We ran DFT-LDA on the polar Pca2₁ phase of HfO<sub>2</sub> with 6.25 cat.% In and compensating vacancies on 1.56% of O sites ((111) film, equibiaxial strain 0%, one SQS realization, cell contents Hf<sub>30</sub>In<sub>2</sub>O<sub>63</sub>) (remark: not checked against measurements) and found that its calculated band-gap energy (counting any defect levels) is 3.5 eV.

We ran r²SCAN+rVV10//rev-vdW-DF2 on SiCH2CHCH2* on the Si-terminated RhSi(011) surface (MnP structure type, axes b < a < c) (remark: the same calculation in rev-vdW-DF2 missed its lab check) and found that its formation energy relative to CH<sub>4</sub>(g), SiH<sub>4</sub>(g) and H<sub>2</sub>(g) is 1.92 eV.

We ran GGA-PBEsol on the Os self-interstitial in OsSi (space group #221) (remark: not checked against measurements) and found that its effective energy of formation of the defect at 300 °C, stoichiometric crystal is 8.60 eV.

We ran B2GP-PLYP-D3(BJ)//ωB97X-D3(BJ) on gaseous HfCl2I (name: dichloroiodohafnium) (remark: not checked against measurements; probably a little low, as the bonds to iodine come out too short) and found that its vertical EA is 1.30 eV and its vertical photodetachment energy of the anion is 1.42 eV.

When the homogeneous gas reaction SiH<sub>2</sub>I<sub>2</sub> + SiH<sub>3</sub> → SiH<sub>2</sub>I + SiH<sub>3</sub>I (abstraction route) is calculated with transition-state theory with Eckart tunneling on PW6B95-D3(BJ)//ωB97X-D3(BJ), the log10 of the high-pressure-limit rate constant (cm³ molecule⁻¹ s⁻¹) at 100 °C is -15.1, the log10 of the high-pressure-limit rate constant (cm³ molecule⁻¹ s⁻¹) at 200 °C is -14.8, the log10 of the high-pressure-limit rate constant (cm³ molecule⁻¹ s⁻¹) at 300 °C is -14.5 and the log10 of the high-pressure-limit rate constant (cm³ molecule⁻¹ s⁻¹) at 400 °C is -14.3.

When the reaction B-N + H2O → B-OH + H-N of one molecule with one B-N bond in amorphous SiBCN with 8% H (modelled as Si28B24N54C8H10) (at one 1.45 Å bond picked for a low transition state, with the attacked B bonded to 3 N, and the leaving N to 1 H and 2 B at angles of 104° and 118° to the bond) is calculated with rev-vdW-DF2 on r²SCAN+rVV10 geometries (remark: barely checked against measurements; the glass is a bond-switching model; other bonds change too; this glass's gap and easiest reactions may be those of defects; probably about 0.2 eV too low, to judge by coupled cluster on molecules; includes the molecule's move from another atom, where it may react more easily; the attacked bond doesn't fully break), the ΔE‡ relative to the molecule's lowest minimum beside the bond is 0.80 eV.

When N substituting for Se in free-standing monolayer 2H-WSe<sub>2</sub> is calculated with r²SCAN+rVV10 (remark: a lower bound, as the guest's own compounds aren't counted; not checked against measurements), the neutral defect formation energy (W-rich, N from N<sub>2</sub> gas) is 0.34 eV and the neutral defect formation energy (Se-rich, N from N<sub>2</sub> gas) is 1.15 eV.

We ran GGA-PBEsol on In on Co's site in Co (space group Fm-3m) and found that its m<sub>loc</sub> (solute) is -0.1 μ_B and its change in total magnetic moment due to the defect is -3.4 μ_B.

We ran PBEsol + Boltzmann transport with a constant mean free path on Y<sub>3</sub>GaC (space group #221) (r2SCAN-relaxed structure) (remark: the same calculation in r2SCAN missed its lab check; its Fermi surface is small, so slight doping could change this greatly) and found that its apparent carrier density 1/(e·abs(⟨R<sub>H</sub>⟩)) at 295 K is 0.0727 ×10²² cm⁻³ and its Hall mobility μ<sub>H</sub> at 295 K per nanometer of mean free path is 3.42 cm2/V·s.

When SiClN(CH<sub>3</sub>)<sub>2</sub> on Si-terminated NiSi<sub>2</sub>(111) is calculated with RPBE//rev-vdW-DF2 (remark: the same calculation in rev-vdW-DF2 missed its lab check), the formation energy with gas-phase CH<sub>4</sub>, NH<sub>3</sub>, SiH<sub>4</sub>, HCl and H<sub>2</sub> molecules as reference is 1.37 eV.

We ran vdW-DF2 on HF on pristine TiN(111) with an outermost Ti layer (molecularly adsorbed at 1.08 per nm²) (remark: the same calculation in r2SCAN+rVV10 missed its lab check; at best metastable, as a reacted form is lower in r2SCAN+rVV10) and found that its E<sub>ads</sub> (negative for stable adsorption) is -0.40 eV.

We ran r²SCAN with HSE06 band edges on Fe at an interstitial site in AlAs (at the chemical-potential limit giving the lowest formation energy, Δμ(Fe) = 0 eV (elemental reference)) (remark: a lower state may be missing; not checked against measurements) and found that its defect formation energy of the +2 charge state for E<sub>F</sub> at the valence band edge is 0.71 eV, its defect formation energy of the +1 charge state for E<sub>F</sub> at the valence band edge is 1.08 eV, its defect formation energy of the 0 charge state for E<sub>F</sub> at the valence band edge is 2.41 eV, its defect formation energy of the -1 charge state for E<sub>F</sub> at the valence band edge is 4.85 eV, its defect formation energy of the -2 charge state for E<sub>F</sub> at the valence band edge is 7.47 eV and its formation energy (E<sub>F</sub> = E<sub>g</sub>/2) is 2.12 eV.